First-principles data

At the r2SCAN+rVV10 level, the etch step (*Ge)2(*GeH)Ge(OH) + HF(g) + HF(g) → (*Ge)(*GeH)GeF(OH) + *GeH + HF(g) (HF breaking the Ge-Ge back bond, with a second HF as the proton's relay) on (2×1)-reconstructed Ge(100) surface with one OH/H pair on every dimer and all OH on the same side of the row (reactive Ge, pre-reaction bond lengths O 1.80, Ge 2.44, Ge 2.45, Ge 2.52 Å, 2.44 Å bond broken, 1.28 nm² supercell) shows a shift in the out-of-plane dipole per cell relative to the pre-step surface (positive toward vacuum, after reaction and loss of any volatile product) of -0.24 e Å.

At the r2SCAN+rVV10 level, the etch step (*Si)(*SiH)SiH2 → the surface without it + SiH2(g) (SiH2 leaving; once the site has reacted with 1 H2) on Si(110) surface with each topmost Si atom bonded to one H atom (A_cell = 1.25 nm²) shows a shift in the out-of-plane dipole per cell relative to the pre-step surface (positive toward vacuum, after reaction and loss of any volatile product) of 0.01 e Å.

According to r2SCAN+rVV10, the reaction GeCl3* + H* → GeCl2* + HCl(g) (elimination from an adsorbed fragment; the group's Cl leaves with the other site's H) at neighbouring atoms of two dimers in one row (Ge-GeCl3 and Ge-H) on silicon (001)-2x1 passivated with hydrogen except at the sites involved (A_cell = 2.36 nm²) (remark: the path's product lies well above the lowest) has a difference in surface-normal dipole per cell, reacted surface without any gaseous product minus the step's starting surface (positive towards the vacuum) of 0.05 e Å.

According to r2SCAN+rVV10, the etch step (*CH2)SiF(CH3)2 + HF(g) + NH3(g) → *CH3 + NH3(g) + SiF2(CH3)2(g) (HF breaking the last Si-C back bond, with NH3 as the proton's relay) on α-cristobalite SiO2(101) with 4.9 single silanols per nm² (1.63 nm² cell) has a shift in the out-of-plane dipole per cell relative to the pre-step surface (positive toward vacuum, after reaction and loss of any volatile product) of -0.20 e Å.

At the r2SCAN+rVV10 level, the etch step (*N)2SiF2 + HF(g) + HF(g) → (*N)SiF3 + *NH + HF(g) (HF breaking the Si-N back bond, with a second HF as the proton's relay; once the site has reacted with 1 HF; the site also has a dative bond to *NH) on amorphous Si3N4 with NH2 and NH surface densities of 4.3 and 4.3 nm⁻² (at the Si that starts bonded to F at 1.64, F at 1.68, N at 1.86, N at 1.96 and N at 1.96 Å, whose 1.86 Å bond breaks, 1.16 nm² cell) (remark: one patch of a glass that a learned potential made; one site of one small amorphous model; other bonds change too; the saddle covers only a later part of the step; the surface is metastable, as it has a lower form) shows an outward dipole moment of the cell at the TS relative to the unreacted surface of -0.91 e Å, a Hirshfeld charge of the reacting N in the TS of -0.20 e and a Hirshfeld charge of the reacting Si in the TS of 0.57 e.